Crystal  Space group  Case  Method  Remark  Density of states within about 0.4 eV of the Fermi level [states/eV per atom]  Spin polarisation near the Fermi level [%]  Net spin moment of the cell [μB]  Largest spin moment on one atom [μB]
rhombohedral vanadium chromium selenide V$_3$CrSe$_8$  R$\bar{3}$m  Se-site Sb (next to 1 Cr and 2 V), 1 of 16 replaced  r2SCAN+rVV10  doubtful: the cells may differ in a second way, such as a distortion that only some of them made, so their differences needn't come from the stated change  0.490  59.19  11.07  2.746